DFT results

compound, case, theory, remark, result
a regular Al-O bond near the interface of Al2O3 on Ge(001), "0.9 Å into the amorphous Al2O3 from interface 1, the upper (001) face of Ge against Al2O3, total charge 0, reaction: Al-O + H2 → Al-H + H-O", r2SCAN+rVV10, one path at one site in one model; not checked against measurements, forward barrier 2.30 eV
BHOC(CH3)(CHC(CH3)(O))* → acac* + BH* on Cu(111), acac: acetylacetonate, r2SCAN+rVV10//rev-vdW-DF2, not checked against measurements, reaction energy (each species adsorbed separately) 0.65 eV
monoclinic (P21/c) HfO2 with Ti on 12.5% of the cation sites, "stress-free, one quasi-random Hf28Ti4O64 cell", DFT (LDA), -, mean static permittivity (at fixed strain) 19.6; lowest principal static permittivity (at fixed strain) 15.3; middle principal static permittivity (at fixed strain) 20.7; highest principal static permittivity (at fixed strain) 22.8
Ni at the Σ9 (114)[1-10] symmetric tilt grain boundary in bcc Mo, "substituting for Mo, 1.19 solute atoms per nm²", PBEsol + Landauer transport, the same calculation in r2SCAN missed its lab check on pure metals' clean boundaries, specific resistance added to the clean boundary's -0.008 fΩ m²; specific resistance 0.833 fΩ m²; mean electron reflection probability 51.4 %; Landauer conductance per area 0.6169 ×10¹⁵ S/m²
H loss from adsorbed cyclopentadienyl to give cyclo[CCHCHCHCH]* and H* on Si-terminated NiSi2(111), -, harmonic transition-state theory on rev-vdW-DF2, this method missed its lab check on barriers, "log10 of the forward rate constant in s⁻¹ (200 °C) -0.6; log10 of the forward rate constant in s⁻¹ (300 °C) 1.6; log10 of the forward rate constant in s⁻¹ (400 °C) 3.2; log10 of the backward rate constant in s⁻¹ (300 °C, per site at unit coverages) 2.6"
non-polar orthorhombic (Pbcn) Hf0.5Zr0.5O2 with Cd on 3.12% of the cation sites and compensating vacancies on 1.56% of the O sites, "stress-free, one quasi-random Zr16Hf15CdO63 cell", r2SCAN+rVV10, -, mean Bader charge of Cd 1.33 e; mean Bader charge of Hf 2.73 e; mean Bader charge of Zr 2.70 e; mean Bader charge of O -1.36 e
amorphous Ta2O5 surface bearing 4.7 OH groups per nm², "tricarbonyl(trimethylenemethane)ruthenium adsorbed on a full inhibitor layer of acetic acid (bound by AcOH + OH* → C2H3O2* + H2O; 3.9 per nm²), less one molecule per cell,, 1.27 nm² periodic slab model", transition-state theory on rev-vdW-DF2//r2SCAN+rVV10, not checked against measurements; one patch of a glass that a learned potential made; the slab has a lower form; with estimated vibrations, Arrhenius activation energy of molecular desorption (250 °C) 0.89 eV; log10 of the rate constant of molecular desorption in s⁻¹ (150 °C) 7.0; log10 of the rate constant of molecular desorption in s⁻¹ (250 °C) 9.0; log10 of the rate constant of molecular desorption in s⁻¹ (350 °C) 10.4
dissociation of adsorbed Al(CH3)2ClF into Al(CH3)2F* and Cl* on Al-terminated Al3Ta(110), -, harmonic transition-state theory on optB88-vdW//rev-vdW-DF2, the same calculation in rev-vdW-DF2 missed its lab check on barriers, "log10 of the forward rate constant in s⁻¹ (200 °C) 5.8; log10 of the forward rate constant in s⁻¹ (300 °C) 7.1; log10 of the forward rate constant in s⁻¹ (400 °C) 7.9; log10 of the backward rate constant in s⁻¹ (300 °C, per site at unit coverages) 9.4"
amorphous InGaZnO4 bearing 6.9 OH groups per square nanometer, "surface In atom (bonded to 4 O, and to 2 F of the adsorbate; 1.3 Å below the adsorbate-free surface's top heavy atom) beside intact adsorbed MoF6, adsorbate coverage of 0.86 per nm²", PBEsol ΔSCF on r2SCAN+rVV10 geometries, "its lab check passed, but had no case like this; one small patch, and a learned potential made the glass; the surface is metastable, as it has a lower form; at best metastable, as a reacted form is lower; a bond of the surface opens", core-level In 3d5/2 binding-energy shift (relative to the substrate's own line) 0.70 eV
the reaction Ru(CO)5(g) + 5 O3(g) → Ru(s) + 5 CO2(g) + 5 O2(g), -, rev-vdW-DF2, "this method missed its lab check, putting depositions too far uphill", electronic reaction energy -19.11 eV; reaction free energy with each gas at 1 bar (200 °C) -21.23 eV; reaction free energy with each gas at 1 bar (300 °C) -21.70 eV; reaction free energy with each gas at 1 bar (400 °C) -22.15 eV
β-gallium sesquioxide, "Ga-site P (P_Ga), charge +2, at a 4-fold site of Ga, Cs symmetry, local vibrational mode: the highest of 4", DFT-r2SCAN, "its lab check passed, but had no case like this", harmonic wavenumber 1006 cm-1
the gas-phase reaction SbH2(NiPr2) → SbH2(NHiPr) + propene, -, CCSD(T)//PBE0-D3(BJ), not checked against measurements, reaction enthalpy at 298 K 61.2 kJ/mol